Computed values

Compound  Symmetry  Functional  Remark  Electron effective mass [m_e]
Cd1 S5 Zn4  No. 160  PBEsol  -  0.16
Pb3CdSTe3  R3m  LDA  doubtful: the gap is so narrow that the bands may be inverted  0.13
MgTiRhTl  F-43m  WC  -  1.26
Cu2 O4 Si1 Zn1  No. 12  vdW-DF  -  0.47